DFT results

- CaLu2SnO6 [R3]: r2SCAN+D3(BJ) E_form -3.18 eV atom⁻¹
- BeZn₂Te₃ [#9]: r²SCAN E_form -0.52 eV atom⁻¹
- SrCu₃Si₂ [#191]: SevenNet-0 (machine-learned potential) E_form -0.23 eV atom⁻¹
- Y₂PtAl₃ [#166]: HSE06 (remark: doubtful: it includes the strain energy of another functional's geometry) E_form -0.90 eV atom⁻¹
- CdZn₂Te₃ [#157]: r²SCAN E_form -0.55 eV atom⁻¹
- CsRbBi₂S₄ [#5]: r²SCAN E_form -0.89 eV atom⁻¹
- Hg₂SeTe [#59]: PBEsol E_form -0.09 eV atom⁻¹
- V₂WSi₂ [#127]: r²SCAN E_form -0.40 eV atom⁻¹
- In₂SbTe [#123]: HSE06 E_form -0.21 eV atom⁻¹
- NbCr₂C₂ [#166]: MACE-MPA-0 (machine-learned potential) E_form -0.20 eV atom⁻¹
- Pb₆ZnSTe₆ [#160]: r²SCAN E_form -0.47 eV atom⁻¹
- SrCuZn₂Sn [#44]: PET-MAD-S 1.6 (machine-learned potential) E_form -0.30 eV atom⁻¹
- BaPtO₃ [#63]: PBEsol E_form -1.55 eV atom⁻¹
- Au₂SrSnCl₆ [#148]: MACE-MPA-0 (machine-learned potential) (remark: doubtful: it relaxed to a cell whose proportions differ from the given one's by over 8%) E_form -1.12 eV atom⁻¹
- Lu₂N [#166]: r2SCAN+SOC E_form -1.28 eV atom⁻¹
- Ni6GeSi2 [P-6]: rSCAN (remark: doubtful: it relaxed to a cell whose proportions differ from the given one's by over 8%) E_form -0.46 eV atom⁻¹